Calculated properties

According to GGA-PBEsol, NaCuTa2O6 (sodium copper tantalum oxide) (space group R3) (at p = 2 GPa) (remark: doubtful) has a hole effective mass mh* harmonically averaged over directions of 3.686 m0.
According to PET-OMat-S (machine-learned potential), Ni2MnGa (space group Fm-3m) has a lowest zone-center optical phonon frequency (negative if imaginary) of 159.4 1/cm.
At the GGA-PBEsol level, Sn5Ge3 (tin germanide) (space group P-43m) shows a theoretical density of 5.611 g/cm3, a mean NN distance of 2.679 Å, a cell parameter a of 6.216 Å and an average of the 4 shortest interatomic distances from the Sn site of 2.709 Å.
According to vdW-DF-C09, GaB3N2Sb2 (space group R3m) has a calculated electronic band gap of 0.00 eV.